DFT results

band alignment (HSE06, as a correction to r²SCAN+rVV10) run on (010) ordered Mg0.75Cd0.25Te surface in Pmn21, against: water (remark: about 0.4 eV less on a face of like energy) finished: margin for making oxygen at pH 7 by HSE06 = 1.02 eV